First-principles data

Calculations on a (110)-oriented surface of Al2SiO (I-42d) (SiO termination above Al) with r2SCAN yield a work function of 3.9 eV. Calculations on a (110)-oriented surface of MnCu7 (Fm-3m) (half a layer of Cu termination above MnCu3) with r2SCAN yield a work function of 4.4 eV. Calculations on the (011) surface of Fe3Co (Immm) (ending in Fe over Fe and Co) with r2SCAN yield a work function of 4.0 eV. Calculations on a (011)-oriented surface of Ru6AlSi5 (Immm) (half a layer of Ru termination above Si, Ru, Si and Ru) with r2SCAN yield a work function of 4.3 eV. With r2SCAN, we obtain for the (011) surface of AgInSbS4 (Imma) (ending in In over Ag) a work function of 4.8 eV. With r2SCAN, we obtain for the (110) surface of YMg4Cu (Cmmm) (ending in Mg over Mg and Mg) a work function of 3.6 eV. With r2SCAN, we obtain for a (01-12)-oriented surface of Fe3AlGe (R-3m) (FeAl termination above 2 Fe) a work function of 4.5 eV. Calculations on a (0001)-oriented surface of Nb7S8 (P3m1) (S termination above 3 Nb) with r2SCAN yield a work function of 4.5 eV. With r2SCAN, we obtain for a (001)-oriented surface of Sr2PtGe (P2_1/m) (Sr termination above Pt) a work function of 1.9 eV. With r2SCAN, we obtain for a (10-14)-oriented surface of Zr2InN (R-3m) (Zr termination above InN) a work function of 3.5 eV. With r2SCAN, we obtain for the (01-18) surface of Y3MgZn4 (R-3m) (ending in Y over YMgZn4) a work function of 3.5 eV. With r2SCAN, we obtain for a (001)-oriented surface of TiRhSi (Pnma) (Rh termination above Si) a work function of 4.4 eV.